Simulation summary

According to vdW-DF2, HfCp(NMe2)3 adsorbed on bare TiN(111), ending in Ti (molecular adsorption, coverage 0.68 nm⁻²) (remark: partly dissociated, with a bond stretched by over 18%; at best metastable, as a reacted form is lower in r2SCAN+rVV10) has a shortest adsorbate–surface C–Ti distance of 2.10 Å.
At the rev-vdW-DF2 level, Cp adsorbed on Si/Ti-terminated C54-TiSi2(131) (axes a < b < c) shows a shortest C-Ti distance (adsorbate C, surface Ti) of 2.38 Å and a r(C–C) within the adsorbate of 1.42 Å.